Calculated properties

r2SCAN+rVV10 run on amorphous Al2O3 with 7.2 OH/nm², reaction C3H9Si* + H2 → C3H10Si + H* at a full inhibitor layer of (dimethylamino)trimethylsilane (bound by SiMe3(NMe2) + H* → SiC3H9* + C2H7N; 2.7 per nm²), cell footprint 1.11 nm² (remark: one patch of a glass that a learned potential made; the slab has a lower form) finished: Bader charge of the reacting O atom at the transition state = -1.55 e, Bader charge of the reacting Si atom at the transition state = 2.97 e
r2SCAN+rVV10 run on non-crystalline SiO2 bearing 4.1 fluorine atoms per nm², etch step (*O)2SiF2 + HF(g) → (*O)SiF3 + *OH (HF breaking the Si-O back bond), site: Si, initial bonds: F 1.56 Å, F 1.58 Å, O 1.60 Å, O 1.61 Å, bond broken: 1.61 Å, cell area: 1.45 nm² (remark: one patch of a glass that a learned potential made; one site of one small amorphous model; the surface is metastable, as it has a lower form; charges from the smooth valence density) finished: Bader charge of the reacting O atom at the transition state = -1.56 e, Bader charge of the reacting Si atom at the transition state = 3.28 e, Bader charge of the reacting F atom at the transition state = -0.79 e, Bader charge of the reacting H atom at the transition state = 0.70 e
r2SCAN+rVV10 run on amorphous HfO2 with 6.7 OH/nm², reaction O-[C3H9Si]* + MoCl5 → O-MoCl4* + [C3H9Si]Cl at a full inhibitor layer of (dimethylamino)trimethylsilane (bound by SiMe3(NMe2) + H* → SiC3H9* + C2H7N; 2.5 per nm²), less one molecule per cell,, cell footprint 1.19 nm² (remark: one patch of a glass that a learned potential made; other bonds change too) finished: Bader charge of the reacting O atom at the transition state = -1.06 e, Bader charge of the reacting Si atom at the transition state = 2.90 e, Bader charge of the reacting Mo atom at the transition state = 2.22 e, Bader charge of the reacting Cl atom at the transition state = -0.65 e
r2SCAN+rVV10 run on amorphous WO3 surface bearing 4.1 OH groups per square nanometer, a model of the native oxide on W metal, reaction [C4H9O3P]H* + Ru(EtCp)2 → [C4H9O3P]Ru(EtCp)* + EtCpH (Ru(EtCp)2 = bis(ethylcyclopentadienyl)ruthenium) at a full inhibitor layer of butylphosphonic acid (bound by BuPO3H2 + OH* → PC4H10O3* + H2O; 1.4 per nm²), less one molecule per cell,, cell footprint 1.46 nm² (remark: one patch of a glass that a learned potential made) finished: Bader charge of the reacting O atom at the transition state = -1.44 e, Bader charge of the reacting H atom at the transition state = 0.51 e, Bader charge of the reacting Ru atom at the transition state = 0.73 e, Bader charge of the reacting C atom at the transition state = -0.20 e
r2SCAN+rVV10 run on amorphous Ta2O5 with 4.7 OH per nm², reaction Ru(tmm)(CO)3 → Ru(tmm)(CO)2* + CO (Ru(tmm)(CO)3 = tricarbonyl(trimethylenemethane)ruthenium), 1.27 nm² cell (remark: one patch of a glass that a learned potential made; the slab has a lower form) finished: Bader charge of the reacting O atom at the transition state = -1.23 e, Bader charge of the reacting Ru atom at the transition state = 0.92 e, Bader charge of the reacting C atom at the transition state = 1.15 e
r2SCAN+rVV10 run on amorphous Si3N4 with 4.3×10¹⁴ cm⁻² NH2 and 4.3×10¹⁴ cm⁻² NH, reaction [C11H19O2]* + Mo(CO)6 → [C11H19O2]Mo(CO)5* + CO at a full inhibitor layer of 2,2,6,6-tetramethyl-3,5-heptanedione (enol) (bound by Hthd + NH2* → C11H19O2* + NH3; 1.7 per nm²), less one molecule per cell,, cell footprint 1.16 nm² (remark: one patch of a glass that a learned potential made; the reference layer relaxed to a lower form; the slab has a lower form) finished: Bader charge of the reacting O atom at the transition state = -1.23 e, Bader charge of the reacting Mo atom at the transition state = 1.48 e, Bader charge of the reacting C atom at the transition state = 1.13 e
r2SCAN+rVV10 run on amorphous TiO2 with 4.1 OH/nm², reaction O-H* + MoCl5 → O-MoCl4* + HCl at a full inhibitor layer of bis(dimethylamino)dimethylsilane (bound by SiMe2(NMe2)2 + H* → SiC4H12N* + C2H7N; 2.0 per nm²), less one molecule per cell,, cell footprint 1.46 nm² (remark: one patch of a glass that a learned potential made) finished: Bader charge of the reacting O atom at the transition state = -1.13 e, Bader charge of the reacting H atom at the transition state = 0.52 e, Bader charge of the reacting Mo atom at the transition state = 2.21 e, Bader charge of the reacting Cl atom at the transition state = -0.52 e
r2SCAN+rVV10 run on monoclinic ZrO2(-111) ALD starting surface with 4.5 bridging hydroxyls (OH) per nm², reaction O-H* + AlMe2Cl → O-AlMeCl* + CH4 (first ligand exchange), cell cross-section 1.33 nm² parallel to the surface finished: Bader charge of the reacting O atom at the transition state = -1.44 e, Bader charge of the reacting H atom at the transition state = 0.51 e, Bader charge of the reacting Al atom at the transition state = 2.49 e, Bader charge of the reacting C atom at the transition state = -0.60 e
r2SCAN+rVV10 run on pristine Ru(0001), reaction RuO4 → RuO3* + O* at a full inhibitor layer of HCOOH (bound by HCOOH → CHO2* + ½ H2; 7.6 per nm²), cell footprint 1.57 nm² (remark: other bonds change too) finished: Bader charge of the reacting O atom at the transition state = -0.93 e
r2SCAN+rVV10 run on pristine Mo(110), reaction [C2H5O]* + Mo(CO)6 → [C2H5O]Mo(CO)5* + CO at a full inhibitor layer of ethanol (bound by EtOH → C2H5O* + ½ H2; 5.9 per nm²), cell footprint 1.54 nm² finished: Bader charge of the reacting O atom at the transition state = -1.20 e, Bader charge of the reacting Mo atom at the transition state = 1.41 e, Bader charge of the reacting C atom at the transition state = 1.04 e